Simulation summary

## yttrium oxyselenide (space group P-3m1)
r²SCAN results
remark: without LO-TO splitting
highest-frequency Γ mode without LO–TO splitting: 464 cm-1

## natalyite (NaVSi2O6)
r2SCAN+U results
1D u_rms(Na) at 0 K: 0.064 Å
1D u_rms(V) at 0 K: 0.037 Å
1D u_rms(Si) at 0 K: 0.040 Å
1D u_rms(O) at 0 K: 0.054 Å

## Bi2SeS2 (space group R-3m)
HSE results
optical permittivity ε_opt: 12.4
optical index n: 3.52
birefringence Δn: 0.943
below-gap reflectance: 0.311
electronic part of the polarisability (αel): 25.7 Å³ per formula unit

## potassium tetraselenoantimonate (space group R3c), hole carriers
r2SCAN + SOC results
thermopower at 900 K for a doping level of 1e+18 cm⁻³: 741 uV/K
thermopower at 900 K for a doping level of 1e+19 cm⁻³: 543 uV/K
thermopower at 900 K for a doping level of 1e+20 cm⁻³: 346 uV/K
thermopower at 900 K for a doping level of 1e+21 cm⁻³: 159 uV/K

## Mn4P6ON12 (space group I-43m)
r2SCAN and HSE06 results
optical permittivity ε_opt: 4.02
ionic dielectric constant: 4.50
optical index n: 2.00
birefringence Δn: 0.000
below-gap reflectance: 0.112
electronic part of the polarisability (αel): 32.3 Å³ per formula unit

## LaAlTe3 (space group C2/m)
r2SCAN+rVV10 results
u_rms(Te) along a at 298 K: 0.126 Å
Te rms displacement from equilibrium along b, ⟨u_b²⟩^(1/2), at 298 K: 0.113 Å
u_rms,∥c(Te, 298 K): 0.120 Å

## TiP2S6 (space group Fdd2)
r²SCAN results
E_nonpolar − E_polar: 582 meV per atom

## C3H5NO2SZn (space group P212121)
r2SCAN+rVV10 and r2SCAN results
maximum longitudinal piezoelectric stress coefficient: 0.01 C/m²
largest longitudinal piezoelectric modulus d: 1.3 pC/N
magnitude of the hydrostatic piezoelectric strain constant: 0.0 pC/N
maximum g33 over all directions: 25.9 mV m/N
largest squared electromechanical coupling coefficient for thickness vibration: 0.0 %
maximum thickness-shear electromechanical coupling coefficient k²: 0.6 %

## Ba3Hf2ZrO9 (space group P-3m1), T = 600 K
r²SCAN results
ω at 50% κph accumulation: 95 cm-1
ω at 90% κph accumulation: 305 cm-1

## BaIn2Se4 (space group I422), at 300 K
r2SCAN+rVV10 results
median heat-carrier MFP: 23 nm
median vg (heat carriers): 1.7 km s⁻¹
thermal-conductivity-weighted median phonon lifetime: 14 ps

## RbGdSe2 (space group R-3m)
r2SCAN+rVV10 and PBEsol results
max. polar LO freq.: 197 cm-1

## pseudowollastonite-type strontium germanate (space group C2/c), Ge 3d5/2 core electrons
HSE results
binding energy EB (E_VBM = 0): 28.23 eV

## RbZn4P3 (space group P4/mmm)
r²SCAN results
remark: without LO-TO splitting
highest-frequency Γ mode without LO–TO splitting: 320 cm-1

## PtGaTaO6 (space group P42nm)
r²SCAN results
maximum Pockels coefficient r_max: 1.75 pm/V
maximum electro-optic figure of merit n³r: 30.1 pm/V
maximum electro-optic figure of merit n³r/ε (ε along the field): 1.58 pm/V

## ScInO3 (space group R-3)
r²SCAN results
E_form: -2.82 eV atom⁻¹

## LiFeCr4O8 (space group F-43m)
r2SCAN+U results
remark: without LO-TO splitting
highest-frequency Γ mode without LO–TO splitting: 683 cm-1

## NiSiSe3 (space group C2/m)
r2SCAN+rVV10 results
1D u_rms(Ni) at 298 K: 0.116 Å
1D u_rms(Si) at 298 K: 0.117 Å
1D u_rms(Se) at 298 K: 0.122 Å

## LiTiTe2 (space group P-3m1)
r²SCAN results
net magnetic moment μ: 0.25 Bohr magnetons per atom

## ZnCoTi(PO4)3 (space group R3c)
r2SCAN+U results
average vibrational frequency of the zinc atoms: 131 cm-1
average vibrational frequency of the cobalt atoms: 241 cm-1
average vibrational frequency of the titanium atoms: 335 cm-1
average vibrational frequency of the phosphorus atoms: 635 cm-1
average vibrational frequency of the oxygen atoms: 504 cm-1

## LaMg3Bi3 (space group R-3)
r2SCAN and r2SCAN+rVV10 results
static dielectric constant: 20.1

## C14H8N2O6U (space group P-1)
r2SCAN and r2SCAN+rVV10 results
static dielectric constant: 5.2

## Zr3Cu (space group P4/mmm)
r²SCAN results
nearest-neighbour Zr–Cu distance: 2.85 Å
distance between nearest zirconium atoms: 3.18 Å

## AgSbO(SeO3)2 (space group Cmcm)
r2SCAN+rVV10 and r2SCAN results
frequency of the strongest IR mode: 724 cm-1
highest infrared intensity among the vibrational modes: 1968 km/mol
total intensity of the IR-active modes: 7625 km/mol
max. polar LO freq.: 879 cm-1

## In2AlSb3 (space group I-4m2)
r2SCAN+rVV10 results
pressure dependence ∂νi/∂P of the highest-frequency vibration: 6.1 cm-1/GPa
−d ln ω_max/d ln V: 0.98
smallest Gruneisen parameter of phonon modes at 50 cm-1 and above: -1.3
bulk modulus: 50 GPa